compound; space group; case; functional; remark; r2SCAN direction-averaged lattice thermal conductivity κL at 300 K [W/m-K]; lattice thermal conductivity along the least conductive direction at 300 K (BTE, r2SCAN) [W/m-K]; ratio of largest to smallest principal lattice thermal conductivity at 300 K from the phonon Boltzmann equation at the r²SCAN level
CsRb3Ir4Ta4O24; Pmm2; temperature: 300; Boltzmann equation in r2SCAN; without scattering by spins; 1.96; 1.85; 1.12